Calculated properties

With PBEsol, we obtain for the band of the Si-O stretch of O bonded to Hf and Si (mixed with the Hf-O stretch of O bonded to Hf and Si; one mode per cell) at the reacting site before the step Hf-O-H* + SiMe3(NMe2) → Hf-O-SiMe3* + HNMe2 (earlier: HfCl4 binds at O-H and loses Cl as HCl, then H2O replaces the grafted group's Cl with OH, releasing HCl (three times)) on OH-terminated α-cristobalite SiO2(101) with 4.9 single Si-OH groups per nm² (cell area 1.6 nm²) (remark: not checked against measurements; rough, from few k-points) an infrared band strength per cell, summed over the two in-plane axes of 100 km/mol. With rev-vdW-DF2, we obtain for the band of the rock of NH2 bonded to Si (mixed with the Si-N stretch of NH2 bonded to Si; motion of the slab's own bonds; the lower in wavenumber of 2 such; one mode per cell) at the reacting site after the step N-H* + N-Hf(NH2)3* → (N)2Hf(NH2)2* + NH3 (earlier: HfCl4 binds at N-H and loses Cl as HCl, then NH3 replaces the grafted group's Cl with NH2, releasing HCl (three times)) on (0001) surface of β-Si3N4 bearing 6.0 NH2 and 6.0 NH per square nanometer (cell area 1.5 nm²) (remark: not checked against measurements; the product may have lower forms; less sure, as it couples to atoms that were held) an infrared intensity per cell for polarization perpendicular to the surface of 10 km/mol. Calculations on the band of the wag of NH2 bonded to Si (4 modes per cell) on 2×1-reconstructed (100) face of silicon with each row consisting of identically oriented NH2–Si–Si–H dimers (cell area 1.2 nm²) with rev-vdW-DF2 (remark: not checked against measurements) yield an infrared intensity per cell for polarization perpendicular to the surface of 190 km/mol. With PBEsol, we obtain for the band of the O-H stretch of OH bonded to Hf (one mode per cell) at the reacting site before the step O-H* + TaCl5 → O-TaCl4* + HCl on hydroxylated (-111) face of monoclinic-phase HfO2 with singly coordinated OH at 2.3 nm⁻² and bridging OH at 2.3 nm⁻² (cell area 1.3 nm²) (remark: not checked against measurements) an infrared intensity per cell for polarization perpendicular to the surface of 11 km/mol.